{"compound": "HgZn3Se2Te2", "space_group": "R3m", "method": "PBEsol+D3", "computed band gap [eV]": 0.00}
{"compound": "CsRbCd2P2", "space_group": "P4mm", "system": "+0.8% biaxial strain in the (001) plane", "method": "hybrid DFT (HSE06)", "computed band gap [eV]": 1.17}
{"compound": "AuAgLa₂O₆", "space_group": "Pm", "method": "DD-RSH-CAM", "computed band gap [eV]": 3.50}
{"compound": "orthorhombic SiS₂", "system": "+3% uniaxial strain along [100]", "method": "HSE06+D3", "computed band gap [eV]": 4.10}
{"compound": "Sn₅C₃", "space_group": "R3m", "method": "hybrid DFT (HSE06)", "computed band gap [eV]": 0.00}
{"compound": "Rh2PdAl", "space_group": "P4/mmm", "system": "on the lattice of Rh2CuAl", "method": "DFT (PBEsol)", "computed band gap [eV]": 0.00}
{"compound": "AlAsO4", "space_group": "I41/amd", "method": "hybrid DFT (HSE06)", "computed band gap [eV]": 4.95}
{"compound": "Mo₃S₃Se₂Te", "space_group": "P3m1", "method": "HSE03", "computed band gap [eV]": 0.00}
{"compound": "CdSrO₂", "space_group": "P3₁21", "method": "hybrid DFT (HSE06)", "computed band gap [eV]": 2.85}
{"compound": "TaAgO₃", "space_group": "R3̄c", "method": "DFT (PBEsol)", "computed band gap [eV]": 1.71}
{"compound": "full-Heusler Ru₂VSi", "method": "MS-B86bl", "remark": "not the ground state", "computed band gap [eV]": 0.00}
{"compound": "Al₅InAs₆", "space_group": "P3m1", "method": "MGGAC", "computed band gap [eV]": 2.02}
{"compound": "orthorhombic NiGe", "space_group": "Pnma", "system": "-3% biaxial strain in the (001) plane", "method": "HSE12s", "computed band gap [eV]": 0.00}
{"compound": "NaCl-type CrC", "method": "hybrid DFT (HSE06)", "computed band gap [eV]": 0.00}
{"compound": "VCaO₂", "space_group": "R3̄m", "method": "hybrid DFT (HSE06)", "remark": "not the ground state", "computed band gap [eV]": 1.83}
{"compound": "SnCdGe₂P₄", "space_group": "I4̄", "system": "on the lattice of CdZnGe2P4", "method": "DFT (PBEsol)", "computed band gap [eV]": 0.00}
{"compound": "PtAg₇", "space_group": "Fm3̄m", "method": "hybrid DFT (HSE06)", "computed band gap [eV]": 0.00}
{"compound": "tetragonal TiPbO₃", "space_group": "P4mm", "method": "rSCAN", "computed band gap [eV]": 2.26}
{"compound": "NiCaAsN", "space_group": "P4/nmm", "method": "HSE03", "computed band gap [eV]": 0.00}
{"compound": "Pb₂Pt₃Ti₃Si", "space_group": "P3m1", "system": "on the lattice of Ti3Pt3Ge2Si", "method": "DFT-LDA", "computed band gap [eV]": 0.82}
{"compound": "Al3PBi2", "space_group": "P3m1", "system": "on the lattice of Al3PSb2", "method": "HSE12", "computed band gap [eV]": 0.48}
{"compound": "CuLa₂O₂", "space_group": "I4/mmm", "method": "mBEEF", "computed band gap [eV]": 0.00}
{"compound": "Bi2GeSb2Te7", "space_group": "P-3m1", "method": "PBEsol0", "computed band gap [eV]": 1.11}
{"compound": "Au3NbTe4", "space_group": "P-43m", "method": "PBEsol+DMFT", "computed band gap [eV]": 1.00}